Q: What does LAK on r2SCAN geometries give for an O atom (bonded to 1 In, 1 Ga and 1 Zn; 2.79 Å from the defect) at an O vacancy holding one H (charge +1; as H on metal; the missing O was bonded to 2 Ga and 2 Zn; nearest metals Ga at 1.8 Å, Ga at 1.9 Å, Zn at 2.6 Å, Zn at 3.3 Å and Zn at 3.6 Å) in underdense amorphous InGaZnO4 of density 5.24 g/cm³ (remark: such values missed their lab check; a learned potential made the glass)?
A: The ¹⁷O NMR quadrupolar coupling parameter C_Q is -5.07 MHz.